r²SCAN run on Mg₂IrCu₃ (No. 166), 193Ir Mössbauer spectrum finished: isomer shift against Ir metal (Ir) = 0.48 mm/s
r²SCAN run on CaLaIrGa (No. 38), 193Ir Mössbauer spectrum finished: isomer shift against Ir metal (Ir) = 1.87 mm/s
r²SCAN run on IrPd₃Al₄ (No. 146), 193Ir Mössbauer spectrum finished: isomer shift against Ir metal (Ir) = -0.27 mm/s
r²SCAN run on Ba2CoIrGa6 (R-3m), 193Ir Mössbauer spectrum finished: isomer shift against Ir metal (Ir) = 0.07 mm/s
r²SCAN run on VRh6Ir2 (C2/m), 193Ir Mössbauer spectrum finished: isomer shift against Ir metal (Ir) = 0.84 mm/s
r²SCAN run on Y2RhIrZn (Imm2), 193Ir Mössbauer spectrum finished: isomer shift against Ir metal (Ir) = 1.57 mm/s
r²SCAN run on NiIrAs6 (C2/m), 193Ir Mössbauer spectrum finished: isomer shift against Ir metal (Ir) = -0.01 mm/s
r²SCAN run on TbIrGe (Pnma), 193Ir Mössbauer spectrum finished: isomer shift against Ir metal (Ir) = 0.01 mm/s